Simulation summary

the reaction CH3CH* + O* → CH2CH* + OH* on Ru(10-15) / rev-vdW-DF2 (remark: this method missed its lab check) / activation barrier with respect to the separately adsorbed reactants 1.49 eV
step in which adsorbed RhCl(PF3)2 and adsorbed H react to give adsorbed Rh(PF3)2 and adsorbed HCl on Rh(111) / r2SCAN+rVV10//rev-vdW-DF2 (remark: the same calculation in rev-vdW-DF2 missed its lab check; probably too high; only an estimate, as no saddle converged; the slab's lower magnetic state isn't used) / activation barrier with respect to the separately adsorbed reactants 1.77 eV